First-principles data

## fully strained Si0.5Ge0.5 epilayer on (001)-oriented silicon, Si atom (bonded to 2 Si at 2.41 to 2.47 Å and 1 Ge at 2.58 Å; 1.7 Å from the defect's centre; 0.5 Å into the Si from the interface) at a Si vacancy (charge -2; 0.7 Å into the Si0.5Ge0.5 from the interface) in a stack
r2SCAN ΔSCF on HSE06 geometries results
remark: atoms' shifts narrowly missed their lab check; one small model of the interface; the frozen core made Si's shifts 12% too large in test molecules
EB(Si 2p, with defect) − EB(Si 2p, same atom without defect): -0.18 eV

## single silver adatom at a close-packed step of Nb(110)
transition-state theory on RPBE with PBEsol's prefactor results
remark: the same calculation in r2SCAN+rVV10 missed its lab check on barriers; the slab's magnetism may be an artefact
per-path rate constant for hopping along the foot of the step at 25 °C: 4.2e+08 s⁻¹
per-path rate constant for hopping along the foot of the step at 100 °C: 2.2e+09 s⁻¹
per-path rate constant for hopping along the foot of the step at 250 °C: 1.5e+10 s⁻¹
per-path rate constant for hopping along the foot of the step at 400 °C: 4.2e+10 s⁻¹

## amorphous In-Ga-Zn oxide (In:Ga:Zn = 1:4:1), Ga atom (bonded to 5 O; 3.21 Å from the defect) at an O vacancy (charge +2; the missing O was bonded to 3 In and 1 Ga; nearest metals In at 2.4 Å, In at 2.5 Å, In at 2.5 Å, Ga at 2.5 Å and Ga at 3.2 Å)
r²SCAN results
remark: not checked against measurements; a learned potential made the glass; includes a lasting rearrangement of the glass; without the cell's charged background, about 0.2 eV higher per unit of positive charge; with the core hole its sign may differ
initial-state gallium 1s core-electron binding energy minus its mean value in the film without defects: 0.17 eV
initial-state chemical shift of the Ga 1s XPS binding energy from the same atom's defect-free value: -0.18 eV

## a-InZnO (In:Zn = 1:1), Zn atom (with a share of the trapped electrons; neighbours O at 1.93, 1.98 and 2.05 Å; nearest metal In at 2.63 Å; 2.48 Å from the defect) at interstitial H (charge -1; as a hydroxyl; nearest metals Zn at 2.5 Å, Zn at 2.5 Å, In at 2.6 Å, In at 2.9 Å and In at 3.1 Å)
HSE06 ΔSCF on r2SCAN geometries results
remark: not checked against measurements; a learned potential made the glass; it may ionize in a larger cell; metals trap two of the electrons, and in HSE06 such forms are almost never as stable as charge +1; includes a lasting rearrangement of the glass; without the cell's charged background, about 0.2 eV higher per unit of positive charge
ΔEB(Zn 2p) with respect to the pristine-film Zn average: -0.14 eV

## wurtzite AlN (space group P63mc), Be on Al's site next to Mg on Al's site, in its lowest form at each charge
HSE06 results
remark: not checked against measurements
V_rel (q = 0): 3.9 Å3
slope of the defect formation energy versus biaxial strain in the (001) plane (tensile positive) for charge state 0: -41 meV/%
strain sensitivity of the defect formation energy under [100] uniaxial tensile stress, signed minimum over orientations (q = 0): -33 meV/%
rate of change of the formation energy with uniaxial-stress tensile strain along [100], q = 0, highest value over orientations: 5 meV/%

## Hf0.5Zr0.5O2 with the monoclinic P21/c structure and dual cation substitution by Zn (6.25%) and W (6.25%), zero pressure, one Hf14Zr14Zn2W2O64 SQS
r²SCAN results
remark: not checked against measurements
relative energy with respect to the ferroelectric Pca2_1 phase: -49.0 meV per formula unit

## gas-phase dissociative ionization e⁻ + BCl2(NHtBu) → BCl(NHtBu) + Cl⁺ + 2 e⁻
CCSD(T)//ωB97X-D3(BJ) results
remark: not checked against measurements
0 K thermochemical threshold energy: 17.99 eV

## Co_Mo–V_Te complex in free-standing monolayer 2H-MoTe2
rev-vdW-DF2 results
remark: its spin or shape changed in this method; such values missed their lab check
(+/2+) CTL above the VBM: -0.39 eV
(+/2+) CTL below the CBM: 1.50 eV
defect level ε(+2/+1) with respect to the vacuum level: -5.47 eV

## rearranged form of fluorinated wurtzite ZnO(10-10), with F, recoil ejection of Zn from the surface, kick along the outward normal to the Zn atom, which has 4 Zn-F and 1 Zn-O bonds to the surface and lies 1.34 Å below the highest atom, 1.34 nm² cell at 0 K, one trajectory after a recoil of 4.854 eV, the departing fragment being the kicked atoms with any ligands that hung on them, less any that have broken away
r2SCAN molecular dynamics results
remark: may be off, as the trajectory didn't conserve energy well
kinetic energy associated with the fragment's normal velocity at 15.32 fs: 3.56 eV
kinetic energy associated with the fragment's normal velocity at 33 fs: 2.35 eV
kinetic energy associated with the fragment's normal velocity at 50.99 fs: 1.81 eV
kinetic energy associated with the fragment's normal velocity at 74.99 fs: 1.15 eV
kinetic energy associated with the fragment's normal velocity at 104.99 fs: 0.80 eV
kinetic energy associated with the fragment's normal velocity at 152.99 fs: 0.25 eV

## amorphous In-Ga-Zn oxide (In:Ga:Zn = 4:2:3), O atom (bonded to 2 Ga and 1 Zn; to 2 Ga and 2 Zn without the defect; 2.44 Å from the defect) at an O vacancy with one H 3.7 Å away (charge -1; as H on metal; the missing O was bonded to 1 In, 1 Ga and 2 Zn; the metals nearest to the vacant site are Zn at 1.6 Å, In at 2.0 Å, In at 2.2 Å, Zn at 2.3 Å and Ga at 3.0 Å)
r²SCAN results
remark: such values missed their lab check; a learned potential made the glass; it may ionize in a larger cell; metals trap two of the electrons, and in HSE06 such forms are almost never as stable as charge +1
C_Q(¹⁷O): 4.77 MHz
EFG tensor asymmetry: 0.43

## amorphous InGaZnO4 (cooled at 3 K/ps), O atom (bonded to 2 Ga and 1 Zn at 1.85 to 2.04 Å), defect-free, quenched sample 6
LAK on r2SCAN geometries results
remark: such values missed their lab check; a learned potential made the glass
C_Q(¹⁷O): 4.22 MHz

## ordered Ga0.75Al0.25P (space group P-43m, no. 215), W_Ga defect, atomically ordered alloy
G0W0 from r2SCAN + r2SCAN relaxation energies results
remark: spin-orbit coupling matters here, and is left out; less sure for a partly filled d or f shell; not converged with the cell's size; not checked against measurements
(−/0) CTL above the VBM: 1.98 eV

## TiTaN2 (space group I41/amd, no. 141), V_N–O complex, O adjacent to 3 Ta, 3 Ti, 2 N
r²SCAN results
remark: the real crystal is probably full of vacancies, unlike this ideal one
closest O-Ta contact: 2.29 Å
closest O-Ti contact: 2.32 Å
closest O-N contact: 2.96 Å
off-center displacement of O from the vacancy at the nearest ideal N site: 0.05 Å

## originally bare rutile-type GeO2(110) slab with 1.9 O nm⁻² removed and 2 Br added in place of each, 1.07 nm² surface cell
r2SCAN+rVV10 results
remark: sensitive to the slab's thickness
pre-modification mean Bader charge of surface Ge that becomes bonded to 1 added Br: 2.54 e
mean Bader charge of surface Ge bonded to 1 added Br, after modification: 2.42 e
initial mean bond distance to back-bonded O neighbors, intact bonds, for surface Ge that takes up 1 added Br: 1.907 Å
average backbond length to O after the modification for surface Ge bound to 1 of the added Br (intact backbonds only): 1.909 Å

## the aqueous cleavage of the Si-O bond of SiF3-OZr(OH)3 (a cluster model of a silicate of Zr) by OH⁻, 3 further explicit waters, etchant at 1 mol/L, associative path
B3LYP-D4/C-PCM results
remark: this method missed its lab check; the metal has fewer neighbors than in many solids, so may react far more easily than its film; the metal may hold too few waters; forms with a further bridge, which can be much lower, were left out
ΔG at 25 °C from the lower to the upper of the two points defining the ωB97M-V barrier: 41.8 kJ/mol

## the aqueous cleavage of the Ge-O bond of GeH2(GeH3)-OH (a cluster model of germanium) by F⁻, 3 further explicit waters, etchant at 1 mol/L, associative path
LC-ωPBE-D3(BJ)/SMD//B3LYP-D4 results
remark: this method missed its lab check; no saddle was found, so a constrained structure stands in for it; in ωB97M-V/SMD it lies below a neighboring minimum, so is no barrier from that side
Gibbs free energy change ΔG on going from the separated reactants to the second TS (Ge–O scission) at 25 °C: 83.4 kJ/mol

## the reaction Al(CH3CH(CH2)CH3)* + H* → Al* + CH3CH(CH3)CH3* on Al-terminated Ni2Al3(10-11)
harmonic transition-state theory on optB88-vdW//rev-vdW-DF2 results
remark: the same calculation in rev-vdW-DF2 missed its lab check on barriers
log10 of the forward rate constant in site⁻¹ s⁻¹ at 200 °C and unit coverages: -7.5
log10 of the forward rate constant in site⁻¹ s⁻¹ at 300 °C and unit coverages: -3.9
log10 of the forward rate constant in site⁻¹ s⁻¹ at 400 °C and unit coverages: -1.4
log10 of the site-normalized backward rate constant in s⁻¹ at unit coverages, 300 °C: -2.1

## 4H-SiC (space group P63mc, no. 186), Be dopant on a Si site next to a vanadium dopant on a Si site, 4H polytype, charge 0, spin 1/2, on the hexagonal site of Si and the quasi-cubic site of Si, about C1 symmetry, nucleus: Si with 4 C at 1.86 to 1.90 Å, 1.86 Å from the atom with the most spin, the 3rd highest in isotropic coupling's size of 3 such
HSE06 results
atomic spin population (Voronoi partitioning): 0.003 electrons
s contribution to the site's PAW-sphere spin magnetisation: -0.003 electrons
atomic p spin population ρp (PAW sphere): -0.007 electrons
d-orbital spin population in the atom's PAW sphere: 0.008 electrons

## reaction Al(C2H5)3(g) + 1/3 [CuI]3(g) → Cu(s) + Al(C2H5)2I(g) + 1/2 C2H4(g) + 1/2 C2H6(g)
rev-vdW-DF2 results
remark: this method missed its lab check, putting depositions too far uphill
reaction free energy at 200 °C with each gas at 1 bar: -1.29 eV
reaction free energy at 300 °C with each gas at 1 bar: -1.36 eV
reaction free energy at 400 °C with each gas at 1 bar: -1.42 eV

## Si, N_Si–S_Si center, charge 0, spin 1/2, about C3v symmetry, nucleus: Si with 1 N at 1.83 Å and 3 Si at 2.36 to 2.42 Å, 4.58 Å from the atom with the most spin, mean of 3 alike
r2SCAN on HSE06 geometries results
remark: the cell is far too small for this state; sensitive to the k-mesh; rough, as it's sensitive to the k-mesh; the isotropic part lacks core polarization
isotropic hyperfine constant a(²⁹Si): -7.12 MHz
²⁹Si anisotropic HFCC A_aniso (A∥ = A_iso + 2A_aniso): -1.24 MHz

## fluorinated β-Ga2O3(010), with 11.6 F per nm², ligand transfer F* + PCl3 → Cl* + PFCl2, which hands Cl to a top Ga atom (originally bonded to 3 F and 2 O), 1.37 nm² cell
ωB97M-V//r2SCAN+rVV10 results
remark: r2SCAN+rVV10 missed its lab check on barriers; the surface is metastable, as it has a lower form
intrinsic activation energy (relative to the adsorbed reactant): 0.71 eV
energy of the transition state relative to the isolated reactants: -0.11 eV
reverse barrier from the adsorbed products: 1.09 eV

## amorphous In-Zn oxide (In:Zn = 5:1), O atom (bonded to 4 In; 3.33 Å from the defect) at an O vacancy holding one H (charge +1; as H on metal; the missing O was bonded to 2 In and 1 Zn; nearest metals Zn at 1.9 Å, In at 2.2 Å, In at 2.6 Å, Zn at 2.7 Å and In at 3.3 Å)
r²SCAN results
remark: such values missed their lab check; a learned potential made the glass; includes a lasting rearrangement of the glass
C_Q(¹⁷O): -3.73 MHz
EFG tensor asymmetry: 0.34

## Al diffusion along the Σ3 (111)[1-10] symmetric tilt grain boundary in fcc Rh
PBEsol results
remark: the same calculation in r2SCAN missed its lab check
segregation energy, E_seg, with respect to the most stable bulk site in Rh (negative for attraction): -0.08 eV

## diamond(100)-(2×1), with one H on each dimer atom, after replacing 11.9 H per nm² by F, 1.01 nm² surface cell
r2SCAN+rVV10 results
avg. Bader partial charge, added F on 1 C: -0.66 e
mean F-C bond length for added fluorine bonded to 1 C: 1.362 Å

## an O vacancy near the interface of SiO2 on GaN(1-100), 3.9 Å into the amorphous SiO2 from interface 1, at a site bonded to 2 Si
HISS results
remark: one site in one model; a metastable level in HSE06; the same calculation in HSE06 missed its lab check
+2/+1 CTL relative to the GaN VBM: 1.87 eV
+1/0 CTL relative to the GaN VBM: 0.76 eV

## one In atom on free-standing graphene with a single C vacancy, at 4% biaxial tension, at the transition state for passing through
r2SCAN+rVV10 results
atom-to-midplane distance of the sheet: 0.01 Å
Bader partial charge of indium: 1.24 e
site-projected moment of In (Hirshfeld scheme): 0.07 μ_B
total magnetic moment: 1 μ_B
shortest indium–carbon distance: 1.91 Å
ΔE_def(sheet): 1.77 eV

## Mo3Si (space group Pm-3n, no. 223), W interstitial migration
r²SCAN results
QTAIM charge of W in the ground-state configuration: -0.14 e
magnetic moment of W in the lowest-energy state: 0 μ_B
relaxation volume Ω_rel of the lowest-energy state: 26.6 Å3
d_min(W-Si) in the lowest-energy configuration: 2.47 Å
d_min(W-Mo) in the lowest-energy configuration: 2.70 Å

## 3C polytype of SiC (F-43m) with sulfur substituting for 3.12% of the carbon at a dopant density of 1.5×10²¹ cm⁻³, neutral dopants arranged periodically, fixed undoped r2SCAN cell, without spin-orbit interaction
LAK on r2SCAN geometries results
remark: not checked against measurements; the Fermi level is uncertain
penetration of the Fermi level into the conduction band: 0.740 eV

## amorphous In-Ga-Zn oxide (In:Ga:Zn = 2:1:2), O atom (bonded to 1 In, 1 Ga and 1 Zn at 1.80 to 2.10 Å), defect-free, quenched sample 6
r2SCAN with semicore states results
remark: such values missed their lab check; a learned potential made the glass
C_Q(¹⁷O): 4.67 MHz

## gaseous GeH3(NEt2), name: (diethylamino)germane
G0W0@ωB97X-D3(BJ)//ωB97X-D3(BJ) results
remark: not checked against measurements
binding energy of the occupied level numbered 14 from the HOMO, degenerate sets counted once: 20.6 eV
binding energy of the occupied level numbered 15 from the HOMO, degenerate sets counted once: 23.0 eV
binding energy of the occupied level numbered 16 from the HOMO, degenerate sets counted once: 24.4 eV
binding energy of the occupied level numbered 17 from the HOMO, degenerate sets counted once: 27.5 eV

## gas-phase dissociation SiH2(SMe)⁺ → SiH2 + SMe⁺ (rearranged)
ωB97M-V//ωB97X-D3(BJ) results
remark: not checked against measurements
energy of dissociation at 0 K: 3.60 eV

## homogeneous gas-phase protolytic reaction between Si(OCH3)4 and N2H4 producing Si(NHNH2)(OCH3)3 and CH3OH
CCSD(T)//ωB97X-D3(BJ) results
enthalpy change of the reaction at 298 K: 51.5 kJ/mol